Calculated properties

r²SCAN+rVV10 gives rhombohedral Y$_8$Sb$_3$AsTe$_4$ (space group R$\bar{3}$m) an antimony electric field gradient (V$_{zz}$) of 1.25 ×10²¹ V/m², an EFG asymmetry parameter η at the Sb site of 0.71, a magnitude of e²qQ/h at the Sb site of 16.3 MHz, a highest ν$_{NQR}$(Sb) of 4.54 MHz, an arsenic electric field gradient (V$_{zz}$) of 1.19 ×10²¹ V/m² and an EFG asymmetry parameter η at the As site of 0.00.
r²SCAN predicts that rhombohedral Zn$_3$Rh$_3$Mn (space group R$\bar{3}$m) has a zinc electric field gradient (V$_{zz}$) of 7.75 ×10²¹ V/m², an EFG asymmetry parameter η at the Zn site of 0.07, a magnitude of e²qQ/h at the Zn site of 22.9 MHz and a highest ν$_{NQR}$(Zn) of 6.85 MHz.
r²SCAN predicts that orthorhombic GaFeMn$_{14}$ (space group Cmmm) has an iron electric field gradient (V$_{zz}$) of 1.16 ×10²¹ V/m², an EFG asymmetry parameter η at the Fe site of 0.23, a gallium electric field gradient (V$_{zz}$) of 0.95 ×10²¹ V/m², an EFG asymmetry parameter η at the Ga site of 0.01, a magnitude of e²qQ/h at the Ga site of 3.94 MHz and a highest ν$_{NQR}$(Ga) of 1.97 MHz.
r²SCAN gives orthorhombic Sn$_2$Pd$_5$La (space group Immm) a lanthanum electric field gradient (V$_{zz}$) of -9.34 ×10²¹ V/m², an EFG asymmetry parameter η at the La site of 0.65, a magnitude of e²qQ/h at the La site of 46.5 MHz, a highest ν$_{NQR}$(La) of 9.52 MHz, a tin electric field gradient (V$_{zz}$) of 13.5 ×10²¹ V/m² and an EFG asymmetry parameter η at the Sn site of 0.65.
r²SCAN+rVV10 predicts that rhombohedral LuFrPo$_2$ (space group R$\bar{3}$m) has a francium electric field gradient (V$_{zz}$) of -26.9 ×10²¹ V/m², an EFG asymmetry parameter η at the Fr site of 0.00, a lutetium electric field gradient (V$_{zz}$) of 0.20 ×10²¹ V/m², an EFG asymmetry parameter η at the Lu site of 0.00, a magnitude of e²qQ/h at the Lu site of 16.9 MHz and a highest ν$_{NQR}$(Lu) of 3.61 MHz.
r²SCAN predicts that BiAlO3 (space group C2/c) has a bismuth electric field gradient (V$_{zz}$) of -27.6 ×10²¹ V/m², an EFG asymmetry parameter η at the Bi site of 0.15, a magnitude of e²qQ/h at the Bi site of 282 MHz and a highest ν$_{NQR}$(Bi) of 46.9 MHz.
r²SCAN+U predicts that orthorhombic BiCu$_2$O$_6$As (space group Pnma) has a bismuth electric field gradient (V$_{zz}$) of -40.9 ×10²¹ V/m², an EFG asymmetry parameter η at the Bi site of 0.09, a magnitude of e²qQ/h at the Bi site of 417 MHz, a highest ν$_{NQR}$(Bi) of 69.5 MHz, an arsenic electric field gradient (V$_{zz}$) of -7.10 ×10²¹ V/m² and an EFG asymmetry parameter η at the As site of 0.78.
r²SCAN gives orthorhombic PtCd$_2$O$_4$ (space group Pbam) a cadmium electric field gradient (V$_{zz}$) of 7.41 ×10²¹ V/m² and an EFG asymmetry parameter η at the Cd site of 0.96.
r²SCAN gives Y5Mg4Pd2 (space group Pbam) a palladium electric field gradient (V$_{zz}$) of 9.80 ×10²¹ V/m², an EFG asymmetry parameter η at the Pd site of 0.71, a magnitude of e²qQ/h at the Pd site of 156 MHz and a highest ν$_{NQR}$(Pd) of 43.4 MHz.
r²SCAN predicts that orthorhombic Cu$_5$CsS$_3$ has a cesium electric field gradient (V$_{zz}$) of 8.72 ×10²¹ V/m², an EFG asymmetry parameter η at the Cs site of 0.12, a magnitude of e²qQ/h at the Cs site of 0.723 MHz and a highest ν$_{NQR}$(Cs) of 0.155 MHz.
r²SCAN+rVV10 gives monoclinic Np$_2$MnTl$_2$Se$_6$ (space group C2/m) a thallium electric field gradient (V$_{zz}$) of -6.90 ×10²¹ V/m², an EFG asymmetry parameter η at the Tl site of 0.23, a manganese electric field gradient (V$_{zz}$) of -1.47 ×10²¹ V/m², an EFG asymmetry parameter η at the Mn site of 0.45, a magnitude of e²qQ/h at the Mn site of 11.7 MHz and a highest ν$_{NQR}$(Mn) of 3.40 MHz.
r²SCAN gives tetragonal Pd$_2$BaO$_3$ (space group I4$_1$/amd) a barium electric field gradient (V$_{zz}$) of -10.5 ×10²¹ V/m², an EFG asymmetry parameter η at the Ba site of 0.00, a magnitude of e²qQ/h at the Ba site of 60.1 MHz and a highest ν$_{NQR}$(Ba) of 30.0 MHz.